DFT results

Compound & System & Method & Remark & Vertical absorption energy for exciting an electron from the defect at charge -2 to the conduction band [eV] & Classical (Franck-Condon) emission energy for radiative hole capture at charge -2 [eV] \\
\hline
beta-N$_{4}$Si$_{3}$ & tin-for-silicon substitution, net spin moment: 1 μB for charge -1, 0 μB for charge -2 & r2SCAN & one charge is never the lowest (negative U); it has rearranged away from the named sites; such energies were too low in their lab check & 3.47 & 1.52 \\